- trigonal Ir2Mo3V4 (P-3m1, No. 164), pressure: 8 GPa: MS1 average DOS within approximately ±0.2 eV of the Fermi level 0.834 states/eV per atom